With r2SCAN+rVV10, we obtain for one Cl2 molecule in amorphous sp²-bonded BN (at one cell's lowest site, centred 2.63 Å from the nearest atom of the undisturbed glass, closest contact Cl to N 2.25 Å, at rest) (remark: the glass is a bond-switching model; for the intact gas, which may also react with the glass) a net Bader charge on the molecule of -0.24 e, a separation of the bonded atoms in the molecule of 2.088 angstrom, a Δr_max of the host atoms of 0.30 angstrom and an E_strain (glass) of 0.34 eV. With r2SCAN+rVV10, we obtain for one NH3 molecule in amorphous SiO2 (at one cell's bottleneck, in a ring of 9 Si and 9 O atoms, centred 2.48 Å from the nearest atom of the undisturbed glass, closest contact H to O 2.27 Å, at the transition state) (remark: a learned potential made the glass) a net Bader charge on the molecule of 0.02 e, a maximum intramolecular bond length d_max of 1.019 angstrom, a Δr_max of the host atoms of 0.36 angstrom and an E_strain (glass) of 0.14 eV.